Ti2Rh9Sn intermetallic (P4/mmm, no. 123) by r²SCAN -> imaginary part of the dielectric constant due to interband transitions at 3 eV 26, imaginary part of the dielectric constant due to interband transitions at 5 eV 6.9
magnesium iridium arsenide MgIrAs (P-62m, no. 189) by r²SCAN -> imaginary part of the dielectric constant due to interband transitions at 3 eV 9.9, imaginary part of the dielectric constant due to interband transitions at 5 eV 9.3
PrNi2As2 (P4/nmm) by r²SCAN -> imaginary part of the dielectric constant due to interband transitions at 3 eV 11, imaginary part of the dielectric constant due to interband transitions at 5 eV 8.0
Mg2ZnAl9 intermetallic (P4/mmm, no. 123) by r²SCAN -> imaginary part of the dielectric constant due to interband transitions at 0.5 eV 146, imaginary part of the dielectric constant due to interband transitions at 0.75 eV 94, imaginary part of the dielectric constant due to interband transitions at 1 eV 51, imaginary part of the dielectric constant due to interband transitions at 1.25 eV 34, imaginary part of the dielectric constant due to interband transitions at 1.5 eV 27, imaginary part of the dielectric constant due to interband transitions at 2 eV 35